{"formula": "CaSnF₆(01-12) deposited on MgTiO₃(0001)", "xc": "r²SCAN+rVV10", "ideal work of separation (W_sep) [J/m^2]": 0.637, "shortest film–substrate distance [angstrom]": 1.90, "interface dipole [eV]": -0.172}
{"formula": "Fm-3m CdF2(110) on I41/amd TiO2(101)", "xc": "r²SCAN+rVV10", "ideal work of separation (W_sep) [J/m^2]": 1.21, "shortest film–substrate distance [angstrom]": 2.02, "interface dipole [eV]": -1.42}